Calculated properties

- reaction Rh(acac)(CO)$_2$* → Rh(acac)(CO)* + CO* on Rh(100), acac: acetylacetonate: RPBE//rev-vdW-DF2 (remark: this method puts whole depositions too far uphill) reaction energy (each species adsorbed separately) -0.21 eV
- 4H-SiC, defect pair of a Mg-for-Si substitution and a B-for-C substitution (Mg$_\text{Si}$–B$_\text{C}$), 4H polytype, charge -2, spin 1/2, on the quasi-cubic site of C and the quasi-cubic site of Si, about C3v symmetry, nucleus: Mg with 3 C at 2.07 Å and 1 B at 2.21 Å, part of the defect, 2.21 Å from the atom with the most spin: HSE (remark: the isotropic part lacks core polarization) principal ²⁵Mg hyperfine value (smallest in size) -10.4 MHz, principal ²⁵Mg hyperfine value (middle in size) -10.4 MHz, principal ²⁵Mg hyperfine value (largest in size) -24.5 MHz